Within r²SCAN on r²SCAN+rVV10 geometries, reacted Si2Cl6 (split into Cl3Si2 (on Ru) and 3 × Cl (on Al and Ru)) on bare RuAl (110) substrate (1.00 nm⁻² coverage) (remark: other products may be lower) is found to have a Φ (with adsorbate) of 5.10 eV.
Within ωB97M-V//ωB97X-D3(BJ), the gas-phase dissociation SiBrI3⁻ → SiI3 + Br⁻ (remark: not checked against measurements) is found to have a dissociation energy at 0 K of 2.05 eV.